r2SCAN gives the point defect $\mathrm{Pb_{Bi}}$ in rhombohedral BiSrBaSbO$_{6}$ in R3 (1 out of 4) a largest spin moment on one atom of 0.172 μB.
HSEsol gives hexagonal IrTiGe(11$\bar{2}$0) surface in P$\bar{6}$m2 (d$_{slab}$ = 4.2 Å) (remark: doubtful: it includes the strain energy of another functional's geometry) a surface energy of 2.23 J/m2.
HSE06 gives the (110) surface of Ti4Ru5Ge in P4/mmm (8.6 Å film) (remark: doubtful) a density of states within about 0.2 eV of the Fermi level of 0.377 states/eV per atom.
HSE06+D3(BJ) predicts that the point defect $\mathrm{As_{Se}}$ (site 3 of 3) in trigonal PtTaSSe$_{3}$ in P3m1 (1 out of 12) has a substitution energy of 0.89 eV.
PBEsol gives the point defect $\mathrm{Li_{Si}}$ in low quartz (silica) (16.7% Li-doped) a net spin moment of the cell of 3 μB and a largest spin moment on one atom of 0.610 μB.
r²SCAN+D3(BJ)+SOC gives trigonal TiZr$_{2}$Hf$_{3}$N$_{6}$ in P$\bar{3}$m1 a density of states within about 0.4 eV of the Fermi level of 0.317 states/eV per atom.
TASK predicts that orthorhombic InKSe in Cmcm has a hole mass (harmonic mean over directions) of 0.109 m_e.
r2SCAN predicts that monoclinic AlCu$_{2}$Pt in C2/m has a volume of 13.1 Å³/atom.